Within r2SCAN+rVV10, Na₂Pb₃Br₈ (C2/m) is found to have an electron density of states mass of 0.61 m_e, an effective density of conduction states at 300 K of 1.2e+19 per cm³, a distance to the next conduction band of 0.47 eV, a hole mass of 3.0 m_e, a hole density of states mass of 3.6 m_e and an effective density of valence states at 300 K of 1.7e+20 per cm³.

Within r2SCAN, Ag2AuGa8 (C2/m) is found to have a plasma frequency of 6.04 eV, a rms Fermi velocity of 9.38 ×10⁵ m/s, a resistivity times mean free path of 13.4 ×10⁻¹⁶ Ω m², a lowest plasma frequency of 5.08 eV, a highest plasma frequency of 7.01 eV and a resistivity times mean free path along best axis of 10.7 ×10⁻¹⁶ Ω m².

Within r2SCAN+rVV10, Cs3InSe3 (C2/m) is found to have a nearest neighbours (In–Se) of 2.55 Å and a nearest neighbours (Cs–Se) of 3.47 Å.

Within r2SCAN, Mg2Ir5SnSi2 (P4/mbm) is found to have a resistivity times mean free path along worst axis of 34.7 ×10⁻¹⁶ Ω m².

Within r2SCAN, Zr₂GaN (R-3m) is found to have a nearest neighbours (Zr–N) of 2.27 Å and a nearest neighbours (Zr–Ga) of 2.91 Å.

Within r2SCAN, LaPd₂Cu₃ (Cmmm) is found to have a shear modulus of 51.3 GPa, a Young's modulus of 136 GPa, a Poisson ratio of 0.32, a density of 9.08 g/cm³, a hydrostatic bulk modulus of 127 GPa and a universal anisotropy index of 0.14.

CsErHgS₃ (Cmcm) was studied in r2SCAN+rVV10 shifted to the HSE06 gap, where its refractive index at 589 nm (along a) equals 2.38, its refractive index at 589 nm (along b) equals 2.28 and its refractive index at 589 nm (along c) equals 2.52.

Within r2SCAN, RbLiNd₂Mo₄O₁₆ (C2/c) is found to have a hole mass (at 2° from the normal to the bc plane) of 2.1 m_e, a hole mass (at 2° from c) of 7.5 m_e and a hole mass (along b) of 46 m_e.

Within r2SCAN + SOC, Cs2RbAg3Bi2 (R-3m) is found to have a valence spin splitting of 0.00 meV, a valence spin splitting coefficient α of 0.00 eV Å, a conduction spin splitting of 0.00 meV and a conduction spin splitting coefficient α of 0.00 eV Å.

Within r2SCAN, Zr₂Ti₃Al (P-62c) is found to have a states at the Fermi level of 1.02 per eV per atom.

V5WMo2 (Pbam) was studied in r2SCAN, where its absorption of a small sphere in water (400 to 700 nm) equals 9.4 μm²/μm³ and its absorption of a small sphere in water (700 to 1350 nm) equals 3.0 μm²/μm³.

Within r2SCAN shifted to the HSE06 gap, Er₂MoO₆ (C2/c) is found to have a refractive index at 589 nm (along b) of 2.14, a refractive index at 589 nm (at 5° from c) of 2.21 and a refractive index at 589 nm (nearly perpendicular to the bc plane) of 2.26.

Within r2SCAN+rVV10, Ba₂AcPaAs₄ (P2/m) is found to have a mean Bader charge (Ba) of 1.32 e, a mean Bader charge (Ac) of 1.81 e, a mean Bader charge (Pa) of 1.93 e and a mean Bader charge (As) of -1.60 e.

Within r2SCAN, Hf₂Co₅ZnB₂ (P4/mbm) is found to have an electrons per atom (filled shells, B 2p) of 2.7 and a band centre from the Fermi level (filled shells, B 2p) of -4.50 eV.

Within HSE06, normal spinel magnesium indium sulfide is found to have a calculated band gap of 2.8 eV.

Within r2SCAN, La₂Pd₄AuSn₃ (P-4m2) is found to have an electrons per atom (filled shells, La 5d) of 2.0, a band centre from the Fermi level (filled shells, La 5d) of -2.27 eV, an electrons per atom (filled shells, La 4f) of 0.2, a band centre from the Fermi level (filled shells, La 4f) of -1.72 eV, an electrons per atom (filled shells, Pd 4d) of 9.3 and a band centre from the Fermi level (filled shells, Pd 4d) of -3.19 eV.

Within r2SCAN, MgNiP (Pnma) is found to have an elastic constant (C44) of 84.1 GPa, an elastic constant (C55) of 51.9 GPa and an elastic constant (C66) of 36.6 GPa.

Within r2SCAN, Hf₂CP (P6₃/mmc) is found to have an interband ε2 (3 eV) of 18 and an interband ε2 (5 eV) of 8.9.

Within r2SCAN+U, Cu₄CoBr₆F (Cm) is found to have a plasma frequency of 0.67 eV, a rms Fermi velocity of 0.74 ×10⁵ m/s, a resistivity times mean free path of 90.0 ×10⁻¹⁶ Ω m², a lowest plasma frequency of 0.63 eV, a highest plasma frequency of 0.72 eV and a resistivity times mean free path along best axis of 79.2 ×10⁻¹⁶ Ω m².

V₂ZnAl (P4/mmm) was studied in r2SCAN (remark: elastically unstable), where its elastic constant (C11) equals 107 GPa, its elastic constant (C12) equals 153 GPa, its elastic constant (C13) equals 83.0 GPa, its elastic constant (C33) equals 233 GPa, its elastic constant (C44) equals 125 GPa and its elastic constant (C66) equals 119 GPa.

Ba₂InPbP (P2₁/m) was studied in r2SCAN+rVV10, where its absorption of a small sphere in water (400 to 700 nm) equals 17 μm²/μm³ and its absorption of a small sphere in water (700 to 1350 nm) equals 4.2 μm²/μm³.

Within r2SCAN, Y₂MgIr₄Sn₃ (P-4m2) is found to have an electrons per atom (filled shells, Sn 5p) of 2.9 and a band centre from the Fermi level (filled shells, Sn 5p) of -3.74 eV.

LaIrPdSn₂ (P4/nmm) was studied in r2SCAN, where its volume equals 22 Å³/atom.

Within r2SCAN, Ca₂CuF₆ (Cmce) is found to have a bulk over shear modulus of 2.11, a longitudinal sound speed of 6.16 km/s, a transverse sound speed of 3.32 km/s, a mean sound speed of 3.71 km/s, a Debye temperature of 471 K and a minimum lattice thermal conductivity of 1.3 W/(m K).

Within r2SCAN, Sc₂AgAu (Fm-3m) is found to have an interband ε2 (0.5 eV) of 75, an interband ε2 (0.75 eV) of 21, an interband ε2 (1 eV) of 8.9, an interband ε2 (1.25 eV) of 5.9, an interband ε2 (1.5 eV) of 6.8 and an interband ε2 (2 eV) of 4.9.

PtZn₂In (P6₃/mmc) was studied in r2SCAN, where its formation energy equals -0.3 eV/atom.

Within r2SCAN+U+rVV10 shifted to the HSE06 gap, CuFeBr₂Cl₂ (C2) is found to have a refractive index at 589 nm (at 18° from c) of 2.86, a refractive index at 589 nm (nearly perpendicular to the bc plane) of 3.22 and a refractive index at 589 nm (at 16° from b) of 4.27.

Within r2SCAN+rVV10, Mn3PtTe8 (R-3m) is found to have a resistivity times mean free path along worst axis of 31.6 ×10⁻¹⁶ Ω m² and a spin polarisation of current of 56 %.

Dy₂Tl (Pmmn) was studied in r2SCAN, where its mean Bader basin volume (Dy) equals 21.8 Å³ and its mean Bader basin volume (Tl) equals 39.7 Å³.

Within r2SCAN, ZrIrPtZn (I-4m2) is found to have a mean Bader charge (Zr) of 1.82 e, a mean Bader charge (Ir) of -1.10 e, a mean Bader charge (Pt) of -1.09 e and a mean Bader charge (Zn) of 0.37 e.

Y₂RuGa₄Ge₂ (I4/mmm) was studied in r2SCAN, where its field gradient Vzz (Y) equals -0.53 ×10²¹ V/m², its field gradient's asymmetry (Y) equals 0.00, its field gradient Vzz (Ru) equals 0.91 ×10²¹ V/m², its field gradient's asymmetry (Ru) equals 0.00, its quadrupole coupling size (Ru) equals 10.1 MHz and its highest NQR line (Ru) equals 3.04 MHz.

TaRu₄Ga₃ (I4/mmm) was studied in r2SCAN, where its shear modulus equals 119 GPa, its Young's modulus equals 306 GPa, its Poisson ratio equals 0.29, its density equals 11.8 g/cm³, its hydrostatic bulk modulus equals 244 GPa and its universal anisotropy index equals 0.01.